Crystal	Space group	Case	Method	Remark	Result	experiment
InP	-	-	PBE+D4	-	mean electron effective mass 0.05 electron masses	electron mass 0.077 m_e (conductivity)
CGeSSi	-	freestanding sheet	WC	-	calculated band gap 0.54 eV	-
Li2TaNbO6	R-3	+3% uniaxial strain along [11-20]	HSE06@PBE	-	calculated band gap 4.75 eV	-
orthorhombic ordered SnTe$_{0.5}$Se$_{0.5}$	Pmc2$_1$	at the lattice parameters of Ge$_2$TeSe	vdW-DF-cx	-	density of states within about 0.4 eV of the Fermi level 0.139 states/eV per atom	-
hexagonal CGe$_5$	P-62m	-	DFT-LDA	-	density of states within about 0.4 eV of the Fermi level 0.070 states/eV per atom	-
orthorhombic Si$_2$TiW	Pmc2$_1$	-	MACE-MPA-0 (machine-learned potential)	doubtful: it relaxed to a cell whose proportions differ from the given one's by over 8%	volume 14.1 Å³ per atom	-
monoclinic MoS$_2$Te$_6$W$_3$	Pm	-	DFT-LDA	-	density of states within about 0.4 eV of the Fermi level 0.313 states/eV per atom	-
PbIrPAs	P3m1	+2% biaxial strain in the (0001) plane, other dimensions held	DFT (PBEsol)	-	density of states within about 0.2 eV of the Fermi level 0.454 states/eV per atom; mean Fermi velocity 6.097 10⁵ m/s; energy relative to the unstrained cell 9.598 meV/atom; mean in-plane stress, positive in tension 3.115 GPa	-
tetragonal Te$_2$TlY	I4/mcm	-	PET-OMAD-S (machine-learned potential)	doubtful: the cell is unstable against strain in DFT	elastic constant C11 35.79 GPa; elastic constant C12 12.63 GPa; elastic constant C13 18.82 GPa; elastic constant C33 73.78 GPa; elastic constant C44 -28.66 GPa	-
trigonal CuNi$_5$Sn$_6$	P-3m1	-	SevenNet-l3i5 (machine-learned potential)	-	lowest optical phonon at the zone centre (negative if imaginary) 48.55 cm⁻¹	-
rhombohedral CHf$_4$N$_4$V	R3m	-	DFT (PBEsol)	-	volume 11.0 Å³ per atom	-
SnPtS2Se2	-	sheet	RPBE	doubtful	ionization potential 5.81 eV	-
orthorhombic Ag$_2$Sc$_2$Se$_3$Te	Fmm2	-	r2SCAN meta-GGA	-	volume 29.1 Å³ per atom	-
LiCaHGeO4	P21	on the lattice of LiCaHSiO4	PBE0@PBE	-	calculated band gap 6.84 eV	-
ReSSe	P-3m1	-	PW91	-	density of states within about 0.2 eV of the Fermi level 0.655 states/eV per atom	-
WRu4Ir	Amm2	-	revTPSS	-	calculated band gap 0.00 eV	-